With r²SCAN+rVV10, we obtain for the reaction SnH4(g) → SnH3* + H* (dissociative adsorption) at the two atoms of one dimer (bare Si and bare Si) on Cl-terminated Si(001)-2×1 (except at the reaction site) (2.36 nm² cell) (remark: not checked against measurements) an adsorption energy before reaction (negative if bound) of -0.91 eV and a reaction energy (from the separated reactants to the product) of -2.76 eV.
With ωB97M-V//ωB97X-D3(BJ), we obtain for the gas-phase dissociative ionization e⁻ + ZnEt(NMe2) → Zn(NMe2)⁺ + C2H5 + 2 e⁻ (remark: not checked against measurements) a thermochemical threshold energy at 0 K of 10.26 eV.
Calculations on the intermediate in the aqueous oxidation of the Si-Ge bond of SiH2(OH)-Ge(SiH3)3 (a cluster model of SiGe) by peracetic acid (3 further explicit waters, etchant at 1 mol/L, multistep oxidation; at this point: adduct) with ωB97M-V/SMD//B3LYP-D4 yield a Si-Ge Wiberg bond order (bond to the leaving group) of 0.81, an intrinsic atomic orbital charge on the central Si of 1.01 e and an intrinsic atomic orbital charge on the leaving Ge of -0.35 e.
Calculations on tantalum nitride [P-6m2] (WC-type structure, under a constant hydrostatic pressure of 8 GPa, in shear on (0001) along [1-100], other stresses relaxed, stress and strain counted from the hydrostatic state) with r²SCAN yield a volume change (at 1.4% shear strain) of 0.0 %, a volume change (at 3.5% shear strain) of 0.1 %, a volume change (at 7% shear strain) of 0.4 %, a volume change (at 10.5% shear strain) of 0.9 %, a volume change (at 14% shear strain) of 1.5 % and a volume change (at 16.4% shear strain) of 2.1 %.
With r²SCAN + harmonic transition-state theory, we obtain for diffusion of interstitial O in copper [Fm-3m] (remark: this method missed its lab check on diffusivities) a log10 of the diffusivity in m²/s (100 °C) of -14.4, a log10 of the diffusivity in m²/s (400 °C) of -10.8, a log10 of the diffusivity in m²/s (800 °C) of -9.2, an activation energy of diffusion (Arrhenius slope at 400 °C) of 0.60 eV and a log10 of the diffusion prefactor D0 in m²/s (400 °C) of -6.3.
Calculations on the gas-phase reaction SiCl(CH3)3 + Si(OCH3)(OSiH3)3 → Si(CH3)3(OSi(OSiH3)3) + CH3Cl (second reactant: a molecular model of a methoxy group; surface modeled: silica) with PBE0-D3(BJ) on a saddle from the learned potential OrbMol-v2 (remark: not checked against measurements; DFT didn't confirm this saddle) yield a transition-state electronic energy relative to the separated reactants (singlet path, step 1 of 2) of 117.2 kJ/mol.
With HSE06 on r²SCAN+rVV10 geometries, we obtain for Pca21 Al:HfO₂ (6.25% Al on the cation sublattice, 1.56% compensating V_O on the O sublattice, dopants filling adjacent (001) cation planes in sequence) (stress-free, Hf30Al2O63 cell) (remark: not checked against measurements) a calculated band gap (counting any defect levels) of 5.86 eV.
Calculations on a KNbO₃(001) thin-film capacitor (polar tetragonal P4mm phase) with Ni-terminated NiAl(001) electrodes at zero bias (short circuit) (17 cation planes thick, ending in NbO2, CsCl-type NiAl strained to fit the film, abrupt single-domain model) with HSE06 band edges on the r²SCAN+rVV10 line-up (remark: this method missed its lab check; sensitive to the k-mesh; carriers spilled into the film in r2SCAN+rVV10, so barriers and fields reflect a pinned band edge, not the interface) yield an electron barrier (interface that the polarization points away from) of 0.18 eV, an electron barrier (interface that the polarization points toward) of -0.22 eV, a hole barrier (interface that the polarization points away from) of 2.73 eV and a hole barrier (interface that the polarization points toward) of 3.13 eV.
With HISS, we obtain for O-vacancy defect near the interface of an amorphous Al₂O₃ film on amorphous InGa₃Zn₂O₈ (0.3 Å into the amorphous InGa3Zn2O8 from interface 1, total charge 0, reaction: the O vacancy + H2 → 2 H on its cations) (remark: one path at one site in one model; not checked against measurements) a forward barrier of 1.53 eV.
With HSE06-D3(BJ)//r²SCAN+rVV10, we obtain for the reaction O-H* + Mo(C6H6)2 → O-Mo(C6H6)(C6H6·H)* on methyl-functionalized amorphous SiO₂ (model of SiOCH) with 2.8 Si-CH₃/nm² and 1.4 OH/nm² (1.45 nm² cell) (remark: not checked against measurements; a structure isn't fully relaxed; one patch of a glass that a learned potential made; the slab may have a lower form) a reaction energy (from the separated reactants to the adsorbed products) of -0.40 eV.
Calculations on lutetium-doped AlN, rocksalt phase, doping level 50% of cation sites (stress-free, one quasi-random Al24Lu24N48 cell) with r²SCAN+rVV10 yield a volume per cation site of 22.18 Å³.
With LAK + Landauer transport, we obtain for the B1-TiN(111)/fcc-Rh(111) interface with N-terminated TiN (listed from the bottom up, matched at 7:9 surface cells, strained by up to 0.9%, each crystal's close-packed rows turned from the last one's by 19°) (remark: the same calculation in r2SCAN missed its lab check on sharp joins of pure metals; an idealized interface) a specific resistance of 1.54 fΩ m², a mean electron reflection probability (incident from the lower TiN) of 64.8 %, a mean electron reflection probability (incident from the upper Rh) of 79.2 % and a Landauer conductance per area of 0.4671 ×10¹⁵ S/m².